DFT results

We ran r²SCAN+rVV10 on MgCd3Se4 (space group #215) (at 300 K) and found that its cubic forces at classical thermal displacements percent of harmonic is 23, its four phonon percent of heat carrying phonons scattering is 25 and its tunnelling percent of conductivity is 3.
We ran r²SCAN+U on LiFe(PO4)(OH) (space group #2) and found that its rms displacement along one axis at 0 K (Li) is 0.088 Å, its rms displacement along one axis at 0 K (Fe) is 0.039 Å, its rms displacement along one axis at 0 K (H) is 0.128 Å, its rms displacement along one axis at 0 K (P) is 0.039 Å and its rms displacement along one axis at 0 K (O) is 0.057 Å.
When TlSc3(BO3)4 (space group #155) (at 600 K) is calculated with r2SCAN, the lattice thermal conductivity (a) is 2.1 W/(m K), the lattice thermal conductivity (b) is 2.1 W/(m K) and the lattice thermal conductivity (c) is 2.2 W/(m K).
When La3MoO6 (space group #148) is calculated with r²SCAN+U, the rms displacement along one axis at 298 K (La) is 0.074 Å, the rms displacement along one axis at 298 K (Mo) is 0.066 Å and the rms displacement along one axis at 298 K (O) is 0.090 Å.